{"compound": "cubic GaAl₃P₄", "space_group": "P4̄3m", "system": "Hf(Al) center, ordered phase of the alloy", "method": "DD-RSH-CAM", "distance from the Hf atom to its nearest neighbour, P (charge +1) [Å]": 2.51, "displacement of the Hf atom from the lattice site (charge +1) [Å]": 0.02, "distance from the Hf atom to its nearest neighbour, P (charge 0) [Å]": 2.51, "displacement of the Hf atom from the lattice site (charge 0) [Å]": 0.01}